According to HSE06, a near-interface Si dangling bond (three N neighbours) with an extra Cl, Si3N4 on polar-face Al0.25Ga0.75N (1.0 Å into amorphous Si3N4 from interface 2 (N face, (000-1), of Al0.25Ga0.75N)) (remark: one site in one model; the site was built around H, so may be tight; a lower structure may be missing; not checked against measurements) has a passivation energy referenced to molecular Cl2 (negative = exothermic, E_F at mid-gap of Al0.25Ga0.75N) of -1.05 eV and an energy of passivation by HCl with release of 1/2 H2 (exothermic if negative), Fermi level at mid-gap of Al0.25Ga0.75N of -0.07 eV.

At the HSE06 level, an N dangling bond (backed by two Si) with added Cl near the interface of nitrided SiO2 on Si(001) (distance from interface 2 into the amorphous SiO2: 2.0 Å) (remark: one site in one model; the site was built around H, so may be tight; a lower structure may be missing; not checked against measurements) shows a passivation reaction energy ΔE_r (products minus reactants, Cl2 molecules as the atom reservoir, E_F at mid-gap of Si) of 0.69 eV and a reaction energy for passivation by HCl with release of 1/2 H2 (E_F at Si mid-gap, negative = exothermic) of 1.67 eV.